{"formula": "gaseous Mo(thd)3", "case": "thd: 2,2,6,6-tetramethyl-3,5-heptanedionato", "xc": "PBE0-D3(BJ)", "energy of the broken-symmetry doublet relative to the quartet [kJ/mol]": 71.3}